At the r²SCAN level, an ordered alloy with Ga substituting for 1 of 16 W atoms in W [Im3̄m] (neutral W15Ga cell of symmetry Pm-3m, in tension along [100], other stresses relaxed) shows a dilatation at 1% applied strain in tension of 0.4 %, a dilatation at 2.5% applied strain in tension of 1.0 %, a dilatation at 5% applied strain in tension of 2.1 %, a dilatation at 7.5% applied strain in tension of 2.9 %, a dilatation at 10% applied strain in tension of 3.5 % and a dilatation at 12.5% applied strain in tension of 4.0 %.